First-principles data

According to PBE, Hf2SiGeO8 [P-1] (remark: doubtful: it includes the strain energy of another functional's geometry) has a ΔH_mix relative to Si3GeO8 (C2/m) and Hf3GeO8 (C2/m) of 64.31 meV atom⁻¹.